LAK run on trigonal Te [P3121], (0001) surface, 15.9 Å film (remark: doubtful: it includes the strain energy of another functional's geometry) finished: surface energy = 0.43 J/m²
PET-OMat-S (machine-learned potential) run on AgCoAs4 [#14] finished: volume = 18.0 Å³ per atom
AM05 run on Bi4CdCaO12 [#6] finished: hole mass (harmonic mean over directions) = 2.282 m_e
PBE run on ordered MoSi0.5Ge0.5, (100)-oriented film, about 10 Å thick, with niobium in place of the outermost molybdenum finished: work function = 3.86 eV
PBEsol run on ScLuY2O6 [#146] finished: computed band gap = 4.25 eV
GFN1-xTB (tight binding) run on ordered Si0.875Ge0.125 [#146], antimony substituting for germanium, 1 in every 4 substituted finished: density of states within about 0.4 eV of the Fermi level = 0.228 states/eV per atom
LDA run on CaMg3Se4 [Pm-3m] finished: hole mass (harmonic mean over directions) = 0.312 m_e, shear modulus (Hill average) = 43.29 GPa, Young's modulus (Hill average) = 106.0 GPa, highest zone-centre vibration of the computed cell = 268.5 cm⁻¹, energy of mixing from MgSe and CaSe in the Fm-3m structure = 40.49 meV/atom, Poisson's ratio (Hill average) = 0.225
SevenNet-l3i5 (machine-learned potential) run on ZrHfSr2O6 [#87], nitrogen substituting for oxygen (6-fold site), 1 in every 24 substituted finished: substitution energy = 5.03 eV
PBEsol run on SnCu2S3 [#9], (010)-oriented surface, 17.2 Å thick film (remark: doubtful: the gap is so narrow that the bands may be crossed or inverted) finished: computed band gap = 0.05 eV
HSEsol run on ordered ZnS0.5Se0.5 [#160] finished: computed band gap = 2.57 eV
PBE run on damiaoite (In2Pt), (111)-oriented surface, 11.2 Å thick film finished: surface energy = 0.73 J/m²
PBEsol run on K4Mg4Sb3As [I4mm] finished: bulk modulus = 25 GPa
HSE06@PBE run on Al2GaP3 [#44], (100)-oriented surface, 3.9 Å thick film finished: computed smallest direct gap = 3.093 eV
PBEsol run on Co2CaAs2 [#139], neutral arsenic-on-cobalt antisite defect, periodic cell with 25 atoms finished: density of states within about 0.4 eV of the Fermi level = 0.646 states/eV per atom, spin polarisation near the Fermi level = -2.45 %, net spin moment of the cell = 4.563 μB, largest spin moment on one atom = 0.631 μB
r²SCAN run on body-centered cubic K, (110)-oriented surface, 7.4 Å thick film (remark: doubtful: it includes the strain energy of another functional's geometry) finished: surface energy = 0.12 J/m²; vs experiment: K (bcc, Im-3m): mean surface energy 0.149 J/m²
PBEsol run on RuTe2 [Pa-3], neutral Ru vacancy, 24-atom cell (remark: doubtful) finished: net spin moment of the cell = 0.264 μB, largest spin moment on one atom = 0.025 μB
PBE run on sudburyite (PdSb), bismuth substituting for antimony, 1 in every 16 substituted (remark: doubtful: it includes the strain energy of another functional's geometry) finished: substitution energy = 0.18 eV
r²SCAN run on 3C-AlN, (110)-oriented surface, 9.3 Å thick film finished: electron affinity = 2.68 eV; vs experiment: AlN (phase not stated): electron affinity 1.9 eV (clean surface, approximate)
HSE06 run on SnCd2O4, (010)-oriented film, film thickness ~10 Å finished: electron affinity = 4.83 eV
PBE0@PBE run on ordered CdS0.1Se0.9 [#1], neutral selenium vacancy (site 6 of 9), periodic cell with 40 atoms finished: computed widest gap near the Fermi level = 2.437 eV, computed gap between filled and empty levels = 2.437 eV
PBE run on GaAl3N3P [P3m1], neutral N vacancy (next to 1 Al and 3 Ga), 32-atom cell, from the pure elements finished: formation energy = 2.57 eV
r²SCAN run on Sn2GeC [#115] finished: density of states within about 0.4 eV of the Fermi level = 0.162 states/eV per atom
PBE run on cubic BAs [#216], (110)-oriented surface, 8.5 Å thick film finished: ionization energy = 5.24 eV
HSEsol run on NbTaSc2N4O2 [#38] (remark: doubtful: it includes the strain energy of another functional's geometry) finished: energy of mixing from ScNbN2O and ScTaN2O in the Cmmm structure = -0.081 meV/atom